Calculated properties

SrIr2O6 (space group P-31m, no. 162) by r2SCAN → quadrupole coupling size (O) 4.10 MHz, highest NQR line (O) 1.13 MHz
MgMnV5O12 (space group P1, no. 1) by r2SCAN+U → quadrupole coupling size (Mn) 33.6 MHz, highest NQR line (Mn) 9.45 MHz
C2H6BiN9OS (space group P-1, no. 2) by r2SCAN+rVV10 → quadrupole coupling size (O) 10.2 MHz, highest NQR line (O) 3.03 MHz, field gradient Vzz (S) -21.1 ×10²¹ V/m², field gradient's asymmetry (S) 0.42, quadrupole coupling size (S) 35.4 MHz, highest NQR line (S) 18.2 MHz
La2MgPd4As3 (space group P-4m2, no. 115) by r2SCAN → quadrupole coupling size (Mg) 1.20 MHz, highest NQR line (Mg) 0.361 MHz
C12H10BrNO (space group P-1, no. 2) by r2SCAN+rVV10 → quadrupole coupling size (N) 3.79 MHz, highest NQR line (N) 3.00 MHz, field gradient Vzz (Br) 74.1 ×10²¹ V/m², field gradient's asymmetry (Br) 0.05, quadrupole coupling size (Br) 553 MHz, highest NQR line (Br) 277 MHz
KGa2PaBr8 (space group P2/m) by r2SCAN+rVV10 → quadrupole coupling size (Ga) 24.7 MHz, highest NQR line (Ga) 13.2 MHz
Sr2CuAuSb2 (space group P-6m2, no. 187) by r2SCAN+rVV10 → quadrupole coupling size (Cu) 36.6 MHz, highest NQR line (Cu) 18.3 MHz
Pt3InB (space group R-3m, no. 166) by r2SCAN → quadrupole coupling size (B) 0.701 MHz, highest NQR line (B) 0.351 MHz
ZrMnAs (space group P-62m, no. 189) by r2SCAN → quadrupole coupling size (Mn) 12.3 MHz, highest NQR line (Mn) 3.44 MHz
KThP3O10 (space group P2_12_12_1, no. 19) by r2SCAN → quadrupole coupling size (Th) 1584 MHz, highest NQR line (Th) 421 MHz
Bi2CoAlO6 (space group R3) by r2SCAN+U → quadrupole coupling size (Co) 2.35 MHz, highest NQR line (Co) 0.503 MHz
Mo4InGaC2 (space group P-6m2) by r2SCAN → quadrupole coupling size (Ga) 48.1 MHz, highest NQR line (Ga) 24.1 MHz, field gradient Vzz (C) 0.10 ×10²¹ V/m², field gradient's asymmetry (C) 0.00
Hf2ZrCo (space group Pnma, no. 62) by r2SCAN → quadrupole coupling size (Zr) 20.4 MHz, highest NQR line (Zr) 5.55 MHz, field gradient Vzz (Co) 8.85 ×10²¹ V/m², field gradient's asymmetry (Co) 0.35, quadrupole coupling size (Co) 89.9 MHz, highest NQR line (Co) 19.0 MHz
Zr3PtAl3Si2 (space group P-62m) by r2SCAN → quadrupole coupling size (Al) 5.37 MHz, highest NQR line (Al) 1.59 MHz, field gradient Vzz (Si) -2.38 ×10²¹ V/m², field gradient's asymmetry (Si) 0.00
TiRhPdGe (space group I-4m2, no. 119) by r2SCAN → quadrupole coupling size (Ge) 34.1 MHz, highest NQR line (Ge) 5.69 MHz
Pt2PdSb (space group P4/mmm, no. 123) by r2SCAN → quadrupole coupling size (Sb) 19.8 MHz, highest NQR line (Sb) 5.93 MHz